ZrCu2Te3 (C2/m) by r²SCAN+rVV10 -> surface energy γ of the lowest-energy face in its most stable termination 0.33 J/m²
Co4Mn3Ge (I4/mmm) by r2SCAN meta-GGA -> surface energy γ of the lowest-energy face in its most stable termination 1.09 J/m², work function of the most stable termination of the lowest-energy surface 3.68 eV